Calculated properties

gas-phase dissociation AlMe(O2CH) → Al(O2CH) + CH3 by CCSD(T)//ωB97X-D3(BJ) (remark: not checked against measurements) => 0 K bond dissociation energy 1.82 eV
indium gallium oxide (amorphous, 2 In per 1 Ga), O atom (bonded to 2 In and 1 Ga; 3.74 Å from the defect) at an O vacancy (charge +2; the missing O was bonded to 1 In and 2 Ga; nearest metals Ga at 2.3 Å, Ga at 2.4 Å, In at 2.4 Å, Ga at 3.1 Å and Ga at 3.1 Å) by DFT-r2SCAN (remark: not checked against measurements; a learned potential made the glass; the structure isn't a minimum in HSE06; includes a lasting rearrangement of the glass; without the cell's charged background, about 0.2 eV higher per unit of positive charge; with the core hole its sign may differ) => ΔEB(O 1s, initial state) with respect to the pristine-film O average -0.15 eV, change in the atom's initial-state O 1s binding energy on introducing the defect 0.29 eV